{"compound": "the transition state of the gas-phase oxidative addition Ru(dmbd)(CO)2 + CH3CH2I → Ru(C2H5)(dmbd)I(CO)2", "system": "singlet path; dmbd: 2,3-dimethylbutadiene", "method": "ωB97X-D3(BJ)", "magnitude of ν_imag [cm^-1]": 461, "Hirshfeld group charge Q of the atoms originating from the first reactant [e]": 0.00}
{"compound": "gas-phase ligand-exchange TS for SiHCl₃ + Zn(C₂H₅)₂ → SiHCl₂CH₂CH₃ + Zn(C₂H₅)Cl", "system": "singlet PES", "method": "ωB97X-D3(BJ)", "magnitude of ν_imag [cm^-1]": 162, "d(Si–Zn) of the additional bond between the reactants [Å]": 2.68, "Si-Zn MBO (additional reactant–reactant bond)": 0.13, "d(Cl–Zn) of the additional bond between the reactants [Å]": 2.60, "Cl-Zn MBO (additional reactant–reactant bond)": 0.26, "Hirshfeld group charge Q of the atoms originating from the first reactant [e]": -0.12}
{"compound": "transition state for the abstraction channel leading to PtCl(CO)₂ + SiCl₄ in the gas-phase reaction of PtCl₂(CO)₂ with SiCl₃", "system": "reaction path with 2S+1 = 2", "method": "ωB97X-D3(BJ)", "magnitude of ν_imag [cm^-1]": 83, "d(Pt–Si) of the additional bond between the reactants [Å]": 2.38, "Pt-Si MBO (additional reactant–reactant bond)": 0.64, "Hirshfeld group charge Q of the atoms originating from the first reactant [e]": 0.13, "net spin population on the first reactant fragment": 0.88}
{"compound": "TS of the oxidative addition RhCl(PF₃)(g) + H₂O(g) → RhH(OH)Cl(PF₃)(g)", "system": "singlet PES", "method": "ωB97X-D3(BJ)", "magnitude of ν_imag [cm^-1]": 1038, "Hirshfeld group charge Q of the atoms originating from the first reactant [e]": 0.14}
{"compound": "the transition state of the gas-phase protolysis IrF6 + HN(CH3)2 → Ir(N(CH3)2)F5 + HF", "system": "doublet path", "method": "ωB97X-D3(BJ)", "remark": "spin-contaminated", "magnitude of ν_imag [cm^-1]": 250, "Hirshfeld group charge Q of the atoms originating from the first reactant [e]": -0.43, "net spin population on the first reactant fragment": 1.88}
{"compound": "transition state of the gas-phase reaction HfCpCl3 + Si(NH2)(OSiH3)3 → Hf(NHSi(OSiH3)3)Cl3 + CpH", "system": "singlet path; second reactant: a molecular model of an amino group on oxide; surface modeled: silicon oxynitride", "method": "ωB97X-D3(BJ)", "remark": "another of the model's groups binds in the highest saddle, which may lie too low", "magnitude of ν_imag [cm^-1]": 1250, "d(Hf–O) of the additional bond between the reactants [Å]": 2.34, "Hf-O MBO (additional reactant–reactant bond)": 0.29, "Hirshfeld group charge Q of the atoms originating from the first reactant [e]": -0.05}
{"compound": "the transition state of the gas-phase reaction Hf(CH3)2Cp2 + SiH(OSiH3)3 → HfH(CH3)Cp2 + Si(CH3)(OSiH3)3", "system": "singlet path; second reactant: a molecular model of a hydride; surface modeled: silica", "method": "ωB97X-D3(BJ)", "magnitude of ν_imag [cm^-1]": 132, "d(Hf–Si) of the additional bond between the reactants [Å]": 3.09, "Hf-Si MBO (additional reactant–reactant bond)": 0.22, "Hirshfeld group charge Q of the atoms originating from the first reactant [e]": 0.13}
{"compound": "the transition state of the gas-phase oxidative addition CoCl2 + HCl → CoHCl3", "system": "doublet path", "method": "ωB97X-D3(BJ)", "remark": "spin-contaminated", "magnitude of ν_imag [cm^-1]": 478, "Hirshfeld group charge Q of the atoms originating from the first reactant [e]": 0.01, "net spin population on the first reactant fragment": 1.04}
{"compound": "activated complex of the gas-phase reaction in which SiH₄ silylates SiH(CH₃)₃ to yield CH₃SiH(CH₃)SiH₃ and CH₄", "system": "singlet PES", "method": "ωB97X-D3(BJ)", "magnitude of ν_imag [cm^-1]": 1231, "d(Si–H) of the additional bond between the reactants [Å]": 1.68, "Si-H MBO (additional reactant–reactant bond)": 0.30, "Hirshfeld group charge Q of the atoms originating from the first reactant [e]": 0.18}
{"compound": "first-order saddle point on the gas-phase potential energy surface for SiCl(CH₃)₃ + Si(NH₂)₃ → Si(CH₃)₃ + SiCl(NH₂)₃", "system": "doublet path; second reactant: a molecular model of a K centre, which is a threefold Si with an unpaired electron; surface modeled: silicon nitride", "method": "ωB97X-D3(BJ)", "magnitude of ν_imag [cm^-1]": 114, "internuclear distance R(Si–Si) of the extra bond between the two reacting species [Å]": 2.56, "bond order from Mayer analysis of the extra Si···Si contact between the two reacting species": 0.55, "Hirshfeld group charge Q of the atoms originating from the first reactant [e]": -0.08, "net spin population on the first reactant fragment": 0.62}
{"compound": "the transition state of the gas-phase ligand exchange NbCl5 + SiH(CH3)3 → NbHCl4 + SiCl(CH3)3", "system": "singlet path", "method": "ωB97X-D3(BJ)", "magnitude of ν_imag [cm^-1]": 164, "d(Nb–Si) of the additional bond between the reactants [Å]": 3.29, "Nb-Si MBO (additional reactant–reactant bond)": 0.18, "Hirshfeld group charge Q of the atoms originating from the first reactant [e]": -0.08}
{"compound": "gas-phase ligand-exchange TS for SiCl(CH₃)₃ + SiH₂Cl₂ → SiCl₂(CH₃)₂ + SiH₂ClCH₃", "system": "singlet PES", "method": "ωB97X-D3(BJ)", "magnitude of ν_imag [cm^-1]": 144, "internuclear distance R(Si–Si) of the extra bond between the two reacting species [Å]": 2.91, "bond order from Mayer analysis of the extra Si···Si contact between the two reacting species": 0.14, "Hirshfeld group charge Q of the atoms originating from the first reactant [e]": 0.20}
{"compound": "transition state of the gas-phase protolysis Rh(C2H4)2Cp + HCl → Rh(C2H4)2Cl + CpH", "system": "singlet PES", "method": "ωB97X-D3(BJ)", "magnitude of ν_imag [cm^-1]": 466, "Hirshfeld group charge Q of the atoms originating from the first reactant [e]": 0.49}
{"compound": "transition state of the gas-phase protolysis CoCp2 + CH3OH → Co(CH3O)Cp + CpH", "system": "quartet path", "method": "ωB97X-D3(BJ)", "magnitude of ν_imag [cm^-1]": 939, "Hirshfeld group charge Q of the atoms originating from the first reactant [e]": 0.10, "net spin population on the first reactant fragment": 2.90}
{"compound": "transition structure for the gas-phase addition of HfI₄ to the OSiH₂OSiH₂OSiH₂ ring to form Hf(OSiH₂OSiH₂OSiH₂I)I₃", "system": "singlet path; second reactant: a molecular model of a siloxane ring of three Si; surface modeled: silica", "method": "ωB97X-D3(BJ)", "magnitude of ν_imag [cm^-1]": 80, "Hirshfeld group charge Q of the atoms originating from the first reactant [e]": 0.13}
{"compound": "the transition state of the gas-phase protolysis SiF4 + HI → SiF3I + HF", "system": "singlet path", "method": "ωB97X-D3(BJ)", "magnitude of ν_imag [cm^-1]": 483, "Hirshfeld group charge Q of the atoms originating from the first reactant [e]": -0.07}
{"compound": "transition state of the gas-phase reaction Ru(tmm)(CO)2 + HOSiH2OSiH2OH → RuH(OSiH2OSiH2OH)(tmm)(CO)2", "system": "triplet path; second reactant: a molecular model of a pair of neighbouring silanols; surface modeled: silica; tmm: trimethylenemethane", "method": "ωB97X-D3(BJ)", "magnitude of ν_imag [cm^-1]": 1200, "Hirshfeld group charge Q of the atoms originating from the first reactant [e]": 0.28, "net spin population on the first reactant fragment": 1.71}
{"compound": "TS of the addition channel leading to RuO₂(SiH₃O)(OH) in the gas-phase reaction of RuO₄ with SiH₄", "system": "singlet PES", "method": "ωB97X-D3(BJ)", "magnitude of ν_imag [cm^-1]": 628, "Hirshfeld group charge Q of the atoms originating from the first reactant [e]": -0.04}
{"compound": "the transition state of the gas-phase ligand exchange Rh(CH2CHCH2)3 + BH3 → RhH(CH2CHCH2)2 + BH2CH2CHCH2", "system": "singlet path, step 2 of 2", "method": "ωB97X-D3(BJ)", "magnitude of ν_imag [cm^-1]": 94, "Hirshfeld group charge Q of the atoms originating from the first reactant [e]": 0.03}
{"compound": "TS of the Si(CH₃)₃ + HCl abstraction channel in the gas-phase reaction of H atoms with SiCl(CH₃)₃", "system": "reaction path with 2S+1 = 2", "method": "ωB97X-D3(BJ)", "magnitude of ν_imag [cm^-1]": 267, "d(Si–H) of the additional bond between the reactants [Å]": 1.69, "Si-H MBO (additional reactant–reactant bond)": 0.50, "Hirshfeld group charge Q of the atoms originating from the first reactant [e]": -0.03, "net spin population on the first reactant fragment": 0.65}
{"compound": "TS of the MoCl₄ + HCl abstraction channel in the gas-phase reaction of H atoms with MoCl₅", "system": "triplet PES", "method": "ωB97X-D3(BJ)", "magnitude of ν_imag [cm^-1]": 467, "Hirshfeld group charge Q of the atoms originating from the first reactant [e]": -0.03, "net spin population on the first reactant fragment": 1.17}
{"compound": "the transition state of the gas-phase protolysis Rh(C2H4)2Cp + CH3OH → Rh(C2H4)2(CH3O) + CpH", "system": "singlet path", "method": "ωB97X-D3(BJ)", "magnitude of ν_imag [cm^-1]": 575, "Hirshfeld group charge Q of the atoms originating from the first reactant [e]": 0.12}
{"compound": "transition state of the gas-phase ligand exchange Ir(acac)(CO)2 + AlCl3 → IrCl(CO)2 + Al(acac)Cl2", "system": "singlet path, step 2 of 2; acac: acetylacetonate", "method": "ωB97X-D3(BJ)", "magnitude of ν_imag [cm^-1]": 28, "Hirshfeld group charge Q of the atoms originating from the first reactant [e]": 0.26}
{"compound": "transition state of the gas-phase reaction Al(CH3CH(CH3)O)(CH3)2 + SiCl(OSiH3)3 → Al(CH3)2Cl + Si(OSiH3)3(OCH(CH3)2)", "system": "singlet path; second reactant: a molecular model of a chloride; surface modeled: silica", "method": "ωB97X-D3(BJ)", "magnitude of ν_imag [cm^-1]": 102, "Hirshfeld group charge Q of the atoms originating from the first reactant [e]": -0.07}